Calculated properties

Within PBEsol, the (101) surface of Cr2P [Pnma] is found to have a surface formation energy of 2.2 J/m².

Within r2SCAN+rVV10, the (110) surface plane of TiMoCo$_{2}$Ge$_{2}$ [P-42c] (without spin polarization) is found to have a surface formation energy of 3.1 J/m².

Within r2SCAN, the (001) surface plane of ZrNbSi [Pnma] is found to have a surface formation energy of 2.4 J/m².

The (11-20) surface of BaMnF6 [R-3m] was studied in r2SCAN+U, where its surface formation energy equals 0.3 J/m².

Within r2SCAN+rVV10, the (102) surface plane of CsSb (cesium monoantimonide) [P2$_{1}$2$_{1}$2$_{1}$] is found to have a surface formation energy of 0.3 J/m².

Within r2SCAN+rVV10, the (30-2) surface of TaOI2Br [C2/m] is found to have a surface formation energy of 0.1 J/m².

Within r2SCAN+U, the (112) surface plane of alpha-manganese sulfate is found to have a surface formation energy of 0.5 J/m².

The (110) surface plane of Fe$_{4}$Rh$_{3}$Pd [Im-3m] was studied in r2SCAN, where its surface formation energy equals 1.9 J/m².

The (213) surface plane of Li$_{2}$MnGe [I4/mmm] was studied in r2SCAN, where its surface formation energy equals 0.5 J/m².

The (001) surface plane of Tl$_{3}$In$_{2}$O$_{5}$(OH)$_{5}$ [Pmn2$_{1}$] was studied in r2SCAN+rVV10 (remark: may be polar), where its surface formation energy equals 0.9 J/m².

Within r2SCAN, the (20-23) surface plane of AgCrS$_{2}$ (silver chromium disulfide) [P6$_{3}$mc] (remark: perhaps lowered by a distortion) is found to have a surface formation energy of 0.7 J/m².

The (023) surface plane of Tc$_{2}$MnB [Cmcm] was studied in r2SCAN, where its surface formation energy equals 2.9 J/m².